Crystal  Symmetry  Functional  Remark  Energy of formation [eV/atom]
ordered InP0.4Sb0.6  R3m, #160  DFT-PBE  -  -0.11
ordered Hf0.4Zr0.6N  C2/m, #12  DFT-PBE  doubtful: it includes the strain energy of another functional's geometry  -1.92